Computed values

γ-BiB$_3$O$_6$, tin on the bismuth site, in the growth that favours it most
functional: r²SCAN with HSE06 band edges
E$_{form}$ (E$_F$ at midgap): 1.08 eV

HgCd$_3$S$_4$ in P$\bar{4}$3m, hydrogen interstitial defect, in the growth that favours it most
functional: r²SCAN+rVV10 with HSE06 band edges
E$_{form}$ (E$_F$ at midgap): 0.87 eV